Simulation summary

Ta2RuCo (P4/mmm) by PET-OMat-S (machine-learned potential) (remark: not the ground state; without LO-TO splitting) → maximum zone-center phonon frequency (no LO-TO splitting) 162 cm-1
Ti₂Pt₂AlAs (Pmn2₁) by PET-OMAD-S (machine-learned potential) (remark: without LO-TO splitting) → maximum zone-center phonon frequency (no LO-TO splitting) 421 cm-1